When Pt5GeP (space group No. 123) is calculated with GAM, the frequency of the lowest Γ-point optical mode (negative values denote imaginary frequencies) is 67.69 cm⁻¹. When Zr2Pd2InAs (space group No. 122) is calculated with PET-OMAD-S (machine-learned potential), the stiffness matrix element C44 is 56.36 GPa, the VRH Poisson's ratio is 0.330, the speed of sound (longitudinal, polycrystalline) is 4.859 km s⁻¹, the polycrystalline transverse sound velocity is 2.448 km s⁻¹ and the Debye temperature from elastic wave velocities is 301.7 K. When GaAlSbAs (space group No. 25) is calculated with LC-ωPBE, the E_onset (α = 10 μm⁻¹) is 5.760 eV, the reflectivity at 589 nm is 18.06 %, the n at 589 nm is 2.478, the k at 589 nm is 0.000, the n at 193 nm is 3.650 and the k at 193 nm is 0.387. We ran PET-OMAD-S (machine-learned potential) on RbBrCl2 (space group No. 166) (-1% biaxial strain in the (0001) plane) and found that its energy relative to the unstrained structure is 0.559 meV atom⁻¹ and its avg. in-plane stress (+ = tension) is -0.309 GPa. When Li2CuSbS4 (space group No. 7) is calculated with r²SCAN, the median optical transition energy is 5.136 eV. When VCo3 (space group I4/mmm) is calculated with LDA, the near-Fermi-level density of states (DOS, window half-width ≈ 0.2 eV) is 1.292 states/eV per atom, the avg. Fermi velocity vF is 2.153 10⁵ m/s, the degree of spin polarisation around EF is -17.31 % and the maximum local spin moment is 0.867 μB. We ran PET-OMat-S (machine-learned potential) on GdCu2Ge2 (space group No. 139) and found that its bulk modulus is 96 GPa. When cinnabar-type CdTe (+3.6% shear strain between [11-20] and [0001]) is calculated with WC, the median optical transition energy is 3.167 eV. When Ti3Cu2Al (space group No. 123) is calculated with HSE, the near-Fermi-level density of states (DOS, window half-width ≈ 0.2 eV) is 0.754 states/eV per atom, the stiffness matrix element C11 is 125.6 GPa, the stiffness matrix element C12 is 135.5 GPa, the stiffness matrix element C13 is 118.6 GPa, the stiffness matrix element C33 is 162.7 GPa and the stiffness matrix element C44 is 67.15 GPa. We ran vdW-DF-C09 on 2H-WTe2 (space group No. 194) (-0.75% uniaxial strain along [11-20]) and found that its energy relative to the unstrained structure is 0.615 meV atom⁻¹ and its stress along the uniaxial loading direction (positive for tension) is -1.003 GPa. When H3Se2 (space group No. 1) (at 4 GPa) is calculated with r²SCAN, the CBM effective mass is 0.32 m0. We ran HSE on Ag2SbScSe4 (space group Ama2) and found that its theoretical E_gap is 0.63 eV. When SrMnPtAs2 (space group No. 22) is calculated with MACE-MPA-0 (machine-learned potential), the Hill shear modulus is 21.62 GPa, the isotropic Young's modulus in the Voigt–Reuss–Hill (VRH) scheme is 57.45 GPa, the highest phonon frequency at q = 0 for the cell used in the calculation is 177.7 cm⁻¹, the VRH Poisson's ratio is 0.329, the speed of sound (longitudinal, polycrystalline) is 3.312 km s⁻¹ and the polycrystalline transverse sound velocity is 1.673 km s⁻¹. We ran HSE on Cu2CdSiS4 (space group Ama2) (remark: doubtful: it includes the strain energy of another functional's geometry) and found that its energy relative to the ordered I-42m structure is 179.1 meV atom⁻¹. When Y3Ru2Pb (space group No. 123) is calculated with HSE12s+SOC, the theoretical E_gap is 0.00 eV. When Ba4Cu (space group No. 43) is calculated with MACE-MPA-0 (machine-learned potential), the ΔEf is 0.02 eV per atom. We ran optB88-vdW on Ir2CoNiSi2 (space group P3m1) and found that its near-Fermi-level density of states (DOS, window half-width ≈ 0.4 eV) is 0.562 states/eV per atom. When CoPt2Pd2 (space group No. 139) (at 5 GPa) is calculated with v2-sregTM, the magnetization M is 0.60 Bohr magnetons per atom. When TaS2 (space group No. 205) is calculated with rev-vdW-DF2, the near-Fermi-level density of states (DOS, window half-width ≈ 0.4 eV) is 0.893 states/eV per atom and the relative total energy (P-6m2 phase taken as zero) is 413.9 meV atom⁻¹. When Ti3Sn (space group No. 221) (-2.4% biaxial strain in the (110) plane) is calculated with r2SCAN+SOC (remark: doubtful), the avg. Fermi velocity vF is 1.912 10⁵ m/s. When HfTaGaC (space group P-3m1) is calculated with r²SCAN, the reflectivity at 589 nm is 46.90 %, the n at 589 nm is 3.370, the k at 589 nm is 2.508, the n at 193 nm is 1.987 and the k at 193 nm is 2.020. When tetragonal TiRh is calculated with HSE, the near-Fermi-level density of states (DOS, window half-width ≈ 0.2 eV) is 0.735 states/eV per atom and the avg. Fermi velocity vF is 5.661 10⁵ m/s. When CrMn2Fe (space group No. 225) is calculated with PET-OMat-S (machine-learned potential), the ΔEf is 0.01 eV per atom. We ran LDA on Mn4AuAl5 (space group P4/mmm) and found that its magnetization M is 0.83 Bohr magnetons per atom.